Simulation summary

rhombohedral B1 Ga5 In1 N7 [R3m]; PET-OMAD-S (machine-learned potential); min. optical phonon freq. at Γ (imag. as negative): 54.27 cm-1
Ge3STe2 [Cm]; PET-OMat-S (machine-learned potential); min. optical phonon freq. at Γ (imag. as negative): 55.69 cm-1
hexagonal Al1 Hf1 Sc1 [P63/mmc]; HSE06; min. optical phonon freq. at Γ (imag. as negative): 57.56 cm-1
monoclinic silica [P21/c]; PBEsol; min. optical phonon freq. at Γ (imag. as negative): 20.84 cm-1; direction-averaged optical dielectric constant: 2.469; n∞ (orientational average): 1.571 [measured: SiO2 (amorphous): refractive index = 1.46 (infrared); SiO2 (α-quartz, P3121): electronic permittivity = 2.4]
monoclinic tristrontium tungstate [C2/m]; SevenNet-l3i5 (machine-learned potential); min. optical phonon freq. at Γ (imag. as negative): 70.36 cm-1
monoclinic Ga1 Se2 Te2 Tl1 Zn1 [C2]; PBEsol; min. optical phonon freq. at Γ (imag. as negative): 44.73 cm-1
cubic Cu1 Pd2 Sn1 [Fm-3m], on the lattice of Ni2CuSn; SevenNet-0 (machine-learned potential); min. optical phonon freq. at Γ (imag. as negative): 168.4 cm-1
rhombohedral As1 B1 P1 Sb1 [R3m]; PET-OMAD-S (machine-learned potential); min. optical phonon freq. at Γ (imag. as negative): 52.06 cm-1
tetragonal Ba1 K2 O7 Ta2 [I4/mmm]; PBEsol; min. optical phonon freq. at Γ (imag. as negative): 68.72 cm-1; direction-averaged optical dielectric constant: 4.286; n∞ (orientational average): 2.070; extraordinary minus ordinary refractive index: -0.162
Yb2FeH6 [Fm-3m]; PBEsol; min. optical phonon freq. at Γ (imag. as negative): 107.8 cm-1; direction-averaged optical dielectric constant: 5.088; photon energy at which the absorption coefficient reaches 10 μm⁻¹: 3.515 eV; R at 589 nm: 18.86 %; index of refraction n for 589 nm light: 2.523; extinction coefficient at 589 nm: 0.165
monoclinic CH3Cl [P21/c]; HSE06+D3(BJ) (remark: doubtful: the cells may differ in a second way, such as a distortion that only some of them made, so their differences needn't come from the stated change); min. optical phonon freq. at Γ (imag. as negative): -69.29 cm-1
orthorhombic Co2 Mn1 Ni5 [Cmmm]; MACE-MPA-0 (machine-learned potential); min. optical phonon freq. at Γ (imag. as negative): 115.2 cm-1
orthorhombic Cs2 Pd1 Se2 [Immm]; PET-OMAD-S (machine-learned potential); min. optical phonon freq. at Γ (imag. as negative): 47.45 cm-1
rhombohedral Co1 O3 Ru1 [R-3]; SevenNet-0 (machine-learned potential); min. optical phonon freq. at Γ (imag. as negative): 87.14 cm-1
orthorhombic Ga6 Mn1 Rh5 [Immm]; PET-OMat-S (machine-learned potential); min. optical phonon freq. at Γ (imag. as negative): 95.47 cm-1
trigonal Ni2 Se6 Te1 [P-31m]; PBEsol; min. optical phonon freq. at Γ (imag. as negative): 56.33 cm-1
cubic Au1 F6 P1 [Fm-3m]; LDA; min. optical phonon freq. at Γ (imag. as negative): -80.43 cm-1
rhombohedral Ca2 O6 Sr1 U1 [R-3]; PBEsol+U+D4; min. optical phonon freq. at Γ (imag. as negative): 126.4 cm-1; direction-averaged optical dielectric constant: 3.905; n∞ (orientational average): 1.976; extraordinary minus ordinary refractive index: 0.069
tetragonal Hg2 Pb1 Te4 Zn1 [I-4]; SG4; min. optical phonon freq. at Γ (imag. as negative): 15.15 cm-1
tetragonal Br2 Ca3 Cl1 P1 [P4/mmm]; SevenNet-0+D3(BJ) (machine-learned potential); min. optical phonon freq. at Γ (imag. as negative): 37.96 cm-1
monoclinic As4 Hf2 Ta3 [Cm]; PET-MAD-S 1.6 (machine-learned potential); min. optical phonon freq. at Γ (imag. as negative): 78.45 cm-1
hcp Cu [P63/mmc], +4.5% biaxial strain in the (0001) plane, other dimensions held; MACE-MPA-0 (machine-learned potential); min. optical phonon freq. at Γ (imag. as negative): 103.3 cm-1
monoclinic Bi6 Se5 [C2/m]; PBEsol; min. optical phonon freq. at Γ (imag. as negative): -50.39 cm-1
tetragonal Au1 Ca1 Fe1 Si2 [I-4m2]; PET-OMat-S (machine-learned potential) (remark: not the ground state); min. optical phonon freq. at Γ (imag. as negative): 118.9 cm-1
tetragonal Ga2 Ru2 Sr1 [I4/mmm]; MACE-MPA-0 (machine-learned potential); min. optical phonon freq. at Γ (imag. as negative): 31.31 cm-1
ScTaNi4Ga2 [P-6m2]; MACE-MPA-0 (machine-learned potential); min. optical phonon freq. at Γ (imag. as negative): 96.19 cm-1
tetragonal Co1 Fe1 Ti2 [P4/mmm]; SevenNet-l3i5 (machine-learned potential); min. optical phonon freq. at Γ (imag. as negative): 60.67 cm-1
hexagonal Ba1 Br1 H1 Se1 [P63mc]; PBEsol; min. optical phonon freq. at Γ (imag. as negative): 34.49 cm-1
triclinic C24H12Cl4N4O2S8 [P-1], at 0.5 GPa; r2SCAN+D3(BJ); min. optical phonon freq. at Γ (imag. as negative): 39.11 cm-1
orthorhombic Hf3 Rh1 [Cmcm]; PBEsol; min. optical phonon freq. at Γ (imag. as negative): 39.16 cm-1
tantalum disulfide, ultrathin sheet; r²SCAN; min. optical phonon freq. at Γ (imag. as negative): 218.9 cm-1
PdAu5Ag4 [Cmmm]; PET-OMat-S (machine-learned potential); min. optical phonon freq. at Γ (imag. as negative): 47.44 cm-1